When interstitial Ti in Zn2SnO4 in P4122 is calculated with DFT (r2SCAN) (remark: the guest may have taken a host atom's site), the distance from the Ti atom to its nearest neighbour, O (charge +4) is 1.89 Å. When an interstitial titanium atom in cubic lanthana is calculated with DD-RSH-CAM, the distance from the Ti atom to its nearest neighbour, O (charge +4) is 1.78 Å, the distance from the Ti atom to its nearest neighbour, O (charge +3) is 1.91 Å, the distance from the Ti atom to its nearest neighbour, O (charge +2) is 2.05 Å, the distance from the Ti atom to its nearest neighbour, O (charge +1) is 2.34 Å and the distance from the Ti atom to its nearest neighbour, O (charge 0) is 2.21 Å.